{"compound": "Sr₂Ag₅Zn₅", "space_group": "P6mm", "method": "PBE", "calculated Eg [eV]": 0.00}